hybrid DFT (HSE06) run on MgZr₃Ti₂(110) surface in P4/mmm, #123, t_film = 8.5 Å finished: electronic DOS in a window of about ±0.2 eV centered on the Fermi energy = 0.995 states/eV per atom
DFT (PBEsol) run on ScAlGe(100) surface in C2/m, #12, t_film = 8.2 Å finished: electronic DOS in a window of about ±0.2 eV centered on the Fermi energy = 0.521 states/eV per atom
HISS+SOC run on Nb₃Rh in Fm3̄m, #225 finished: electronic DOS in a window of about ±0.2 eV centered on the Fermi energy = 0.435 states/eV per atom, average Fermi velocity = 4.011 10⁵ m/s
PBEsol+SOC run on Ru2Co3, (001) film, about 13 Å thick ({110} on the underlying cubic axes), with Ir for the outermost Ru finished: electronic DOS in a window of about ±0.2 eV centered on the Fermi energy = 1.523 states/eV per atom, largest single-site spin moment (m_max) = 1.464 μ_B, max. abs. orbital moment on a single atom = 0.086 μ_B